compound  space group  case  functional  remark  result
InAlAsSb  P3m1  (11-20) surface, 13.0 Å film  HSEsol  -  calculated minimum vertical band gap 1.390 eV
wurtzite aluminium nitride (10-10) surface  -  8.1 Å thick film  GGA-PBEsol  doubtful: it includes the strain energy of another functional's geometry  surface energy per unit area 2.25 J/m2
WTaSe3Te  P3m1  -  PBE+D3(BJ)  doubtful  near-Fermi-level density of states (DOS, window half-width ≈ 0.4 eV) 0.462 states/eV per atom
Ca2TiNbO6  No. 123  -  MACE-MPA-0 (machine-learned potential)  -  largest normal-mode wavenumber at the simulation cell's Brillouin-zone center 610.9 cm^-1